First-principles data

Formula  Symmetry  Case  Method  Remark  Workfunction [eV]
Rh<sub>2</sub>Mg<sub>2</sub>Si(100) surface  No. 127  slab thickness = 9.1 Å  r²SCAN+SOC  -  3.63
Sn<sub>3</sub>Pd<sub>2</sub>Ca<sub>3</sub>(010) surface  No. 12  slab thickness = 6.9 Å  AM05  -  3.27
In<sub>2</sub>Zr  -  (001) film, ≈14 Å thick, In → Zn substitution at the outermost In sites  HISS  -  3.84
Co<sub>4</sub>MnGe<sub>6</sub>(001) surface  No. 121  slab thickness = 12.8 Å  DFT-LDA  -  5.20
Al<sub>5</sub>Ni<sub>2</sub>Co<sub>2</sub>Rh(101) surface  No. 123  slab thickness = 11.2 Å  r²SCAN  doubtful  4.25
Ag<sub>6</sub>CaSr<sub>2</sub>  -  (10-10) film, ~7 Å thick ({11-20} of the parent hexagonal lattice), outermost Ag replaced by Au  HSE  doubtful: the k-mesh, or the interpolation on it, may be too coarse  3.33
Ag<sub>5</sub>MgSr  -  (100) film, ~7 Å thick  GGA-PBEsol  -  4.05
Sn<sub>3</sub>AsTe<sub>2</sub>(001) surface  No. 12  slab thickness = 13.1 Å  r²SCAN  -  4.70
Zn<sub>4</sub>AuPt<sub>3</sub>(110) surface  No. 123  slab thickness = 4.0 Å  r²SCAN+SOC  -  4.77
V<sub>2</sub>NiSe<sub>4</sub>(010) surface  No. 12  slab thickness = 6.7 Å  HSE  -  5.15
PtCo<sub>2</sub>Te<sub>6</sub>(11-20) surface  No. 162  slab thickness = 10.0 Å  HSE03  -  5.11
AlCoLa(100) surface  No. 14  slab thickness = 9.4 Å  r²SCAN  -  2.62
In<sub>5</sub>Y<sub>4</sub>Sr(110) surface  No. 123  slab thickness = 8.0 Å  r²SCAN  -  3.69
Fe2Co3  R-3m  (10-11) surface, 4.2 Å film  GGA-PBEsol  not the ground state  4.60
WTa<sub>2</sub>S<sub>5</sub>Se  No. 8  sheet, 2L  rVV10  doubtful  5.86
1T-tantalum carbosulfide  -  sheet, thickness 1 layer  r²SCAN+rVV10  -  5.53
Ba3SrPt3  R-3  (0001) surface, 12.0 Å film  GGA-PBEsol  -  2.08
PdPtMg<sub>4</sub>Ge<sub>2</sub>  -  (11-20) film, ≈9 Å thick, Mg → Cd substitution at the outermost Mg sites  HSE  doubtful: this k-mesh is coarse for a metal  4.30
ZrY<sub>2</sub>P<sub>3</sub>(100) surface  No. 139  slab thickness = 7.7 Å  r²SCAN  -  3.62
Sn<sub>2</sub>LaLi(001) surface  No. 63  slab thickness = 11.3 Å  HSE03  -  3.77
Pd3CuGa2  P4/mmm  (101) surface, 11.7 Å film  r²SCAN  -  4.41
AlNiCa(010) surface  No. 57  slab thickness = 3.7 Å  r²SCAN  -  2.39
InLiF<sub>3</sub>  -  (001) film, ~13 Å thick, indexed on the ordered crystal's axes  TASK  -  5.42
Zn<sub>2</sub>Sr  -  (10-11) film, ≈14 Å thick, Sr → Ba substitution at the outermost Sr sites  HISS  -  2.21